DFT results

r2SCAN+rVV10 predicts that P63/mmc Zr(0001) on I-42d CuAlSe2(101) (remark: this method failed a lab check: work of separation) has an interface separation energy of 2.22 J/m².
r2SCAN+rVV10 gives P6/mmm VB2(10-12) on P-4m2 HgCdTe2(001) [zincblende (100)] (remark: this method failed a lab check: work of separation) an interface separation energy of 1.65 J/m².
r2SCAN+rVV10 predicts that Fm-3m SrS(100) on Fm-3m SrO(100) has an interface separation energy of 0.42 J/m², a shortest interatomic distance across the interface of 2.55 Å and a dipole potential step across the interface of 0.26 eV.
r2SCAN+rVV10 predicts that the L12 HfIr3(110)/cubic V3Sb(110) interface has an interface separation energy of 7.15 J/m², a shortest interatomic distance across the interface of 2.30 Å and a contact potential difference Φ(film) − Φ(substrate) of 0.87 eV.